| crystal | space group | system | functional | remark | result |
|---|---|---|---|---|---|
| ZrSiO4 | No. 141 | complex of H in an interstitial position and a La-for-Zr substitution (H_i–La_Zr), defect charge of 0 | r2SCAN | - | Bader partial charge q on one oxygen atom lying 3.1 Å from the defect center -1.50 e; Bader partial charge q on one oxygen atom lying 3.2 Å from the defect center -1.49 e; Bader partial charge q on one oxygen atom lying 3.3 Å from the defect center -1.50 e; Bader partial charge q on one oxygen atom lying 3.4 Å from the defect center -1.49 e; Bader partial charge q on one oxygen atom lying 3.6 Å from the defect center -1.49 e; Bader partial charge q on one oxygen atom lying 3.8 Å from the defect center -1.50 e |
| single O atom inserted into amorphous Hf41Si11N48 | - | single supercell, lowest-energy position, d(Hf) = 2.04, 2.04, 2.22 Å | r2SCAN | a learned potential made the glass | Bader charge on O -1.32 e; approx. partial volume V_O -0.6 Å³; max. host atom displacement (Hf moves most) 0.62 Å |
| beta-Ga2O3 | No. 12 | complex of a Ti-for-Ga substitution and a C-for-O substitution (TiGa–CO), -1 charge state, on the oxygen site coordinated by 4 Ga at 1.87 to 2.07 Å and the gallium site coordinated by 6 O at 1.94 to 2.07 Å | r2SCAN | - | 2-atom average of the O net atomic charge (Bader) at 2.2 Å from the defect center -1.29 e; Bader partial charge q on one gallium atom lying 2.3 Å from the defect center 1.84 e; Bader partial charge q on one oxygen atom lying 2.3 Å from the defect center -1.29 e; Bader partial charge q on one gallium atom lying 2.4 Å from the defect center 1.81 e; Bader partial charge q on one oxygen atom lying 2.5 Å from the defect center -1.31 e; Bader partial charge q on one gallium atom lying 2.6 Å from the defect center 1.70 e |
| Ta(110) (clean surface) | - | O atom (in CO; bonded to C, and to 2 Ta of the surface) of the adsorbed product of the step Mo(CO)6 → Mo(CO)5* + CO*, adsorbate coverage of 0.81 per nm² | r2SCAN on r2SCAN+rVV10 geometries | the product may have lower forms | atoms-in-molecules (AIM) charge on O in the ground state -1.19 e; Bader charge of O with the core hole (hole charge included) -0.77 e; Bader electrons gained by the adsorbate upon core-hole creation (overestimates the charge transfer) 0.78 |